r2SCAN+rVV10 gives the point defect V(Cu)^0 in ordered Sr0.5Ca0.5CuP in P-3m1, trigonal (24-atom cell, from the pure elements) a formation energy E_f of 0.63 eV.

PET-OMat-S (machine-learned potential) gives the point defect V(Nb)^0 (site 1 of 3) in ordered Ta1.25Nb0.75C in Cm, monoclinic (36-atom cell, from the pure elements) a formation energy E_f of 4.10 eV.

r2SCAN gives a neutral Al-on-Zr antisite in Zr2AlN in R-3m (52-atom cell, from the pure elements) a formation energy E_f of 2.05 eV.

HSE06 gives the point defect V(Sb)^0 (site 3 of 3) in a sheet of Sb6STe8 (30-atom cell, from the pure elements) (remark: doubtful: it includes the strain energy of another functional's geometry) a formation energy E_f of 1.94 eV.

r2SCAN gives the point defect V(Rh)^0 in RhCu5 in Cmmm, orthorhombic (36-atom cell, Cu-rich) a formation energy E_f of 1.18 eV.

r2SCAN gives the point defect H(i)^0 in Hf3Co2Ni2Si5 in Pmm2, orthorhombic (24-atom cell, from the pure elements) a formation energy E_f of 0.19 eV.

HSE06 predicts that the point defect Cu(U)^0 in CsUCuSe3 in Cmcm, orthorhombic (36-atom cell, from the pure elements) (remark: doubtful: it includes the strain energy of another functional's geometry) has a formation energy E_f of 6.53 eV.

PBEsol gives a neutral Hg vacancy (site 3 of 5) in MgHg5SeTe5 in P1 (36-atom cell, from the pure elements) a formation energy E_f of 1.61 eV.

PBEsol predicts that a neutral Ba-on-K antisite in K2BaMnV2O8 in P-3m1 (28-atom cell, from the pure elements) has a formation energy E_f of -1.08 eV.

vdW-DF2 predicts that the point defect V(Se)^0 (site 5 of 5) in ordered ZnS0.125Se0.875 in Cm, monoclinic (32-atom cell, from the pure elements) (remark: doubtful: it includes the strain energy of another functional's geometry) has a formation energy E_f of 2.22 eV.

r2SCAN gives the point defect V(Pd)^0 in PbPdF4 in I4/mcm, tetragonal (24-atom cell, from the pure elements) a formation energy E_f of 1.47 eV.

vdW-DF-cx predicts that a neutral Zn vacancy (9-fold site) in Y3Zn4Al7 in P-1 (28-atom cell, from the pure elements) (remark: doubtful: it includes the strain energy of another functional's geometry) has a formation energy E_f of 1.19 eV.

HSE06 predicts that the point defect V(Al)^0 (12-fold site) in LuFe4Al8 in I4/mmm, tetragonal (26-atom cell, from the pure elements) (remark: doubtful: it includes the strain energy of another functional's geometry) has a formation energy E_f of 2.01 eV.

PET-OMAD-S (machine-learned potential) predicts that the point defect V(Sr)^0 in SrMg9Y2 in R-3m, rhombohedral (48-atom cell, from the pure elements) has a formation energy E_f of 2.06 eV.

HSE06 gives the point defect Y(Al)^0 in Y3Ag2Al in P-3m1, trigonal (36-atom cell, from the pure elements) (remark: doubtful: it includes the strain energy of another functional's geometry) a formation energy E_f of 2.64 eV.

r2SCAN gives a neutral Ar interstitial in YZrZn in Cmcm (36-atom cell, from the pure elements) a formation energy E_f of 4.94 eV.